When the Hf2InZn(1 1 0) surface (space group P4/mmm) (8.5 Å thick layer) is calculated with r2SCAN+SOC, the DOS within ~0.2 eV of EF is 0.949 states/eV per atom.

When Ca3Sr2Zn2 (space group C2/m) is calculated with r2SCAN+D3(BJ)-ATM, the DOS within ~0.2 eV of EF is 1.074 states/eV per atom.